Calculations on the gas-phase EI fragmentation pathway BH₂(OH) + e⁻ → BH(OH) + H⁺ + 2e⁻ with ωB97M-V//ωB97X-D3(BJ) (remark: not checked against measurements) yield a thermochemical threshold energy at 0 K of 17.91 eV.
With r2SCAN on r2SCAN+rVV10 geometries, we obtain for the reaction Si-O + H2O → Si-OH + H-O of one molecule with one Si-O bond in SiO₂ (amorphous, ordinary density, from bond switching) (attack on the Si of an SiO4 unit at one 1.63 Å bond chosen for a low saddle point, leaving O shared by 2 Si with a bridging angle of 130°) (remark: barely checked against measurements; the glass is a bond-switching model; probably about 0.2 eV too low, to judge by coupled cluster on molecules) a transition-state energy (relative to the free gas and the empty glass) of 0.53 eV and an activation barrier (from the molecule's lowest state beside the bond) of 0.64 eV.
Calculations on the aqueous reaction of [SiF₄(OH)]⁻ with H₂O to give [SiF₄(OH)₂]²⁻ and H⁺ with LC-ωPBE-D3(BJ)/SMD//B3LYP-D4 with no outer waters and a literature proton hydration energy (remark: the same calculation in ωB97M-V/SMD missed its lab check; the method's mean absolute error on like measurements is 4.1 log units) yield a pKa at 25 °C of 17.4.
Calculations on HCl on (111)-oriented diamond with a single hydrogen atom bonded to every surface carbon (intact molecule, surface coverage 1.14 nm^-2) with r2SCAN+rVV10 yield a shortest nonbonded distance from adsorbate H to surface H of 1.97 Å and a largest change in Cl-H bond length on adsorption of 0.007 Å.
With DFT (r2SCAN), we obtain for a freestanding 1.77-nm-thick (001)-oriented thin film of niobium arsenide (space group I4₁md, No. 109) (12-atomic-layer asymmetric slab, ordered H adsorption on the Nb-terminated top side at 8.3 × 10¹⁴ atoms/cm², 300 K, conduction along the low-conductance in-plane <100> axis) (remark: not checked against measurements; magnetic here, unlike the bulk, perhaps spuriously; functionals differ widely on its moments) a ballistic conductance per width of 4.69 G₀/nm, a ballistic conductance per cross-sectional area of 0.205 ×10¹⁵ S/m², a ratio to the bulk's ballistic conductance per area of 4.07, a ratio to the bulk's conductivity (at the same constant relaxation time) of 2.83, a share of the ballistic conductance in the majority spin channel of 43 % and a ratio to the clean film's ballistic conductance (along the same crystal direction) of 0.895.
Calculations on an O atom (bonded to 3 In at 2.07 to 2.11 Å) in a-InGaZnO₄ at a low density of 4.75 g/cm³ (sample 2, generated by quenching, no defect introduced) with HSE06 on r2SCAN geometries (remark: such values missed their lab check; a learned potential made the glass) yield a quadrupole coupling C_Q of ¹⁷O of 5.13 MHz.
With DFT (r2SCAN), we obtain for vacancy-mediated migration of tungsten in rhodium (space group Fm3̄m, No. 225) (Rh-site substitutional–vacancy pair, vacancy also on the Rh site) (remark: this method missed its lab check on differences between solutes) an activation energy of diffusion with equilibrium vacancies of 4.18 eV and an activation energy of diffusion at a fixed vacancy concentration of 2.34 eV.
Calculations on a rhenium dopant on an indium site in c-indium oxide (lowest-energy configuration for each charge state) with DFT (r2SCAN) (remark: not checked against measurements) yield a transition level above valence band (+3/+2) of 0.95 eV, a pressure coefficient of the transition level's height above the valence band (+3/+2) of -28 meV/GPa and a pressure coefficient of the transition level's depth below the conduction band (+3/+2) of 62 meV/GPa.
With rev-vdW-DF2//r2SCAN+rVV10, we obtain for the reaction [C6H5S]* + HfCp(NMe2)3 → NMe2* + [C6H5S]Hf(C5H5)(NMe2)2 (HfCp(NMe2)3 = (cyclopentadienyl)tris(dimethylamido)hafnium) at a full inhibitor layer of benzenethiol (bound by PhSH → C6H5S* + ½ H2; 5.4 per nm²), less one molecule per cell, on bare copper(111) (surface cell area 1.48 nm²) (remark: not checked against measurements; a surface atom is drawn up, over an unknown barrier) a reaction energy (from the separated reactants to the adsorbed products) of 1.36 eV.
Calculations on aqueous-phase silicon–nitrogen bond scission by HF₂⁻ in silicon oxynitride modeled as the Si(OSiH₃)₃-NHSiH₃ cluster (with 3 extra explicit water molecules and 1 M etchant, via an associative route) with r2SCAN-D4/SMD//B3LYP-D4 (remark: this method missed its lab check) yield a Gibbs energy of the reactant complex relative to the separated reactants (25 °C) of 25.8 kJ/mol, a Gibbs energy of the first transition state relative to the separated reactants (Si-F forms, 25 °C) of 40.1 kJ/mol, a Gibbs energy of the first intermediate relative to the separated reactants (adduct, 25 °C) of 25.3 kJ/mol, a Gibbs energy of the second transition state relative to the separated reactants (H transfer, 25 °C) of 33.6 kJ/mol, a Gibbs energy of the second intermediate relative to the separated reactants (adduct, 25 °C) of 7.8 kJ/mol and a Gibbs energy of the third transition state relative to the separated reactants (Si-N breaks, 25 °C) of 23.3 kJ/mol.
Calculations on the gas-phase reaction [Mg(SiH3)2]2 → 2 Mg(SiH3)2 with a collision-limit estimate on r2SCAN-D4//PBE0-D3(BJ) (remark: not checked against measurements) yield a log10 of an upper bound on the high-pressure rate constant in s⁻¹ (200 °C) of 8.3, a log10 of an upper bound on the high-pressure rate constant in s⁻¹ (300 °C) of 10.1 and a log10 of an upper bound on the high-pressure rate constant in s⁻¹ (400 °C) of 11.4.
With r2SCAN-D4//ωB97X-D3(BJ), we obtain for the dissociative attachment process e + CrO₂Br → Br⁻ + CrO₂ in the gas phase (remark: not checked against measurements) a thermochemical threshold energy at 0 K of 0.17 eV.
With optB88-vdW//rev-vdW-DF2, we obtain for Pt(CH₃)* + H* → Pt* + CH₄* on the Si-terminated PtSi(011) surface (lattice parameters b < a < c) (remark: the same calculation in rev-vdW-DF2 missed its lab check; the saddle is only one stage's, and another may be higher; DFT didn't follow the whole path) an activation barrier from the separately adsorbed reactants of 0.91 eV.
Calculations on one Br atom replacing one Si atom 4.5 Å under the Si-terminated (111) face of CoSi₂ with r2SCAN+rVV10 on rescaled rev-vdW-DF2 geometries (remark: the same calculation in rev-vdW-DF2 missed its lab check on pure metals; the thin clean slab is slightly more stable with its upper planes slid) yield a substitution energy (Br taken from gaseous HBr minus ½ H2, Si returned to solid Si) of 3.68 eV and a segregation energy (from the like site 6.1 Å deep, negative if this site is favored) of -0.02 eV.
Calculations on tricarbonyl(trimethylenemethane)ruthenium adsorbed on a full inhibitor layer of (dimethylamino)trimethylsilane (bound by SiMe3(NMe2) → SiC3H9* + C2H6N*; 1.3 per nm²), less one molecule per cell, on clean TiSi₂(001) with the C54 structure (surface cell area 1.57 nm²) with transition-state theory on r2SCAN+rVV10 (remark: not checked against measurements; the adsorbed molecule has taken so much charge that it has all but reacted; the slab has a lower form; with estimated vibrations) yield a Arrhenius activation energy of molecular desorption (250 °C) of 3.14 eV, a log10 of the prefactor of molecular desorption in s⁻¹ (250 °C) of 19.2, a log10 of the rate constant of molecular desorption in s⁻¹ (150 °C) of -18.2, a log10 of the rate constant of molecular desorption in s⁻¹ (250 °C) of -11.0 and a log10 of the rate constant of molecular desorption in s⁻¹ (350 °C) of -6.2.
Calculations on wurtzite GaN with B on 25% of the cation sites (stress-free, one quasi-random Ga36B12N48 cell) with DFT (r2SCAN) (remark: not checked against measurements) yield a static permittivity perpendicular to c (at fixed strain) of 10.06 and a static permittivity along c (at fixed strain) of 12.25.
With r2SCAN-D4//ωB97X-D3(BJ), we obtain for the gas-phase dissociation MgI(OH) → MgI + OH (remark: not checked against measurements) a bond dissociation energy at 0 K of 4.42 eV.
Calculations on the Ti-decorated (101̄1)[12̄10] symmetric tilt grain boundary in hcp Ru (taking the place of ruthenium atoms, 2.53 solute atoms per square nanometre) with PBEsol + Landauer transport (remark: the same calculation in r2SCAN missed its lab check on pure metals' clean boundaries; may not be converged) yield a specific resistance added to the clean boundary's of 0.147 fΩ m², a specific resistance of 0.430 fΩ m², a mean electron reflection probability of 41.0 % and a Landauer conductance per area of 0.9535 ×10¹⁵ S/m².
With RPBE on rescaled rev-vdW-DF2 geometries, we obtain for Al/Ir-terminated IrAl(110) with one Ir atom 2.3 Å below the surface replaced by Mg (remark: the same calculation in rev-vdW-DF2 missed its lab check on pure metals) a substitution energy (Mg taken from solid Mg, Ir returned to solid Ir) of 1.22 eV and a segregation energy (from the like site 4.4 Å deep, negative if this site is favored) of -0.63 eV.
With hybrid DFT (HSE06), we obtain for a single N-for-O substitution in an amorphous oxide with cation composition In:Ga:Zn = 1:2:1 (at an O site with original bond lengths of 1.87 and 1.91 Å (Zn–O) and 1.99 Å (In–O)) (remark: a learned potential made the glass; not checked against measurements, and a related check on crystals missed; one site in one model) a reaction energy of filling the O vacancy (negative if favourable) (from ½N2, charge 0 when empty and -1 when filled, Fermi level at the conduction band minimum) of 0.43 eV and a reaction energy of filling the O vacancy (negative if favourable) (from ½N2, charge +2 when empty and -1 when filled, Fermi level at the conduction band minimum) of -0.71 eV.
With B3LYP-D4/C-PCM, we obtain for the aqueous cleavage of the Si-O bond of Si(OSi(OH)3)(OH)2-OSi(OH)3 (a cluster model of SiO2) by F⁻ (with 3 extra explicit water molecules and 1 M etchant, via an associative route) (remark: this method missed its lab check) a Gibbs energy rise at 25 °C (between the two points that set ωB97M-V's barrier) of 73.3 kJ/mol.
Calculations on the dissociative attachment process e + SiHClBrI → Cl⁻ + SiHBrI in the gas phase with B2GP-PLYP-D3(BJ)//ωB97X-D3(BJ) (remark: not checked against measurements) yield a thermochemical threshold energy at 0 K of 0.96 eV.
With hybrid DFT (HSE06), we obtain for an As atom (bonded to 4 Ga at 2.45 to 2.46 Å; 7.7 Å into the GaAs from the interface) in a stack of In₀.₅Ga₀.₅P/GaAs(001) with the In₀.₅Ga₀.₅P coherently strained to the substrate (remark: one small model of the interface; the alloy is an ordered stand-in) an intrinsic-atomic-orbital (IAO) charge of As (ground state) of -0.08 e.
With ωB97M-V//ωB97X-D3(BJ), we obtain for formation of the OH⁻ fragment ion from gas-phase Sb(OH)₃⁻ by neutral loss of Sb(OH)₂ (remark: not checked against measurements) a dissociation energy at 0 K of 2.28 eV.
Calculations on the gas-phase dissociative ionization e⁻ + SiH3(tBu) → SiH3 + tBu⁺ + 2 e⁻ with ωB97M-V//ωB97X-D3(BJ) (remark: not checked against measurements) yield a thermochemical threshold energy at 0 K of 9.99 eV.
Calculations on the dissociative attachment process e + ZnCl₂(NH₃) → Cl⁻ + ZnCl(NH₃) in the gas phase with r2SCAN-D4//ωB97X-D3(BJ) (remark: not checked against measurements) yield a thermochemical threshold energy at 0 K of 1.04 eV.
With binary-encounter-Bethe (BEB) theory on Hartree-Fock orbitals with an ωB97M-V threshold, we obtain for gaseous SeO2(OH) (name: hydroxodioxoselenium) (remark: not checked against measurements; its ionization threshold is unsure) an electron-impact ionization rate coefficient (Maxwellian electrons, kT = 2 eV) of 4.8e-17 m³/s, an electron-impact ionization rate coefficient (Maxwellian electrons, kT = 3 eV) of 5.7e-16 m³/s, an electron-impact ionization rate coefficient (Maxwellian electrons, kT = 5 eV) of 5.1e-15 m³/s and an electron-impact ionization rate coefficient (Maxwellian electrons, kT = 10 eV) of 3.4e-14 m³/s.
With rev-vdW-DF2//r2SCAN+rVV10, we obtain for the reaction Hf(OtBu)4 → Hf(OtBu)3* + OtBu* (Hf(OtBu)4 = tetrakis(tert-butoxo)hafnium) at a full inhibitor layer of pyridine (bound by pyridine → C5H4N* + ½ H2; 4.7 per nm²) on bare tungsten(110) (surface cell area 1.48 nm²) (remark: not checked against measurements; a structure isn't fully relaxed; from a constrained structure, not a true saddle; the inhibitors move aside, over an unknown barrier) a transition-state energy (relative to the separated reactants) of 4.66 eV, an activation barrier (from the adsorbed state) of 5.45 eV and a shift of the transition-state energy by the inhibitor (inhibited less uninhibited surface, each at its best site) of 6.89 eV.
Calculations on an O atom (bonded to 1 In, 1 Ga and 1 Zn; to 1 In, 2 Ga and 1 Zn without the defect; 4.00 Å from the defect) at interstitial H (charge -1; as a hydroxyl; nearest metals Ga at 2.4 Å, In at 2.6 Å, In at 2.7 Å, In at 3.2 Å and In at 3.2 Å) in a-InGaZnO (In:Ga:Zn = 2:2:1) with LAK on r2SCAN geometries (remark: such values missed their lab check; a learned potential made the glass; metals trap two of the electrons, and in HSE06 such forms are almost never as stable as charge +1; includes a lasting rearrangement of the glass) yield a quadrupole coupling C_Q of ¹⁷O of -3.95 MHz.
Calculations on the breaking of the Si-N bond in a cluster model of SiCN, Si(OH)₃-N(CH₃)₂, on reaction with OH⁻ in the aqueous phase (with 3 extra explicit water molecules and 1 M etchant, via an associative route) with B3LYP-D4/C-PCM (remark: this method missed its lab check; ωB97M-V's Si-N barriers are far below those from measured etch rates) yield a Gibbs energy rise at 25 °C (between the two points that set ωB97M-V's barrier) of 68.7 kJ/mol.
With B3LYP-D4/C-PCM, we obtain for aqueous Zr–N bond scission via acid hydrolysis with H₃O⁺ in a Zr(OH)₃-NHZr(OH)₃ cluster representing the oxidized surface of zirconium nitride (hydrolysis reaction, 3 additional explicit waters, etchant concentration 1 mol/L) (remark: this method missed its lab check; rough, as its top isn't a saddle; the metal has fewer neighbors than in many solids, so may react far more easily than its film; the metal may hold too few waters; ωB97M-V's barriers on metals are below measured ones; forms with a further bridge, which can be much lower, were left out) a Gibbs energy rise at 25 °C (between the two points that set ωB97M-V's barrier) of 47.9 kJ/mol.
Calculations on the reactant complex of the gas-phase oxygen transfer Ru(PhEt) + N2O → RuO(PhEt) + N2 (triplet; PhEt: ethylbenzene) with r2SCAN-D4//ωB97X-D3(BJ) (ωB97X-V for some structures) (remark: not checked against measurements) yield an enthalpy at 298 K relative to the separated reactants of -98.2 kJ/mol.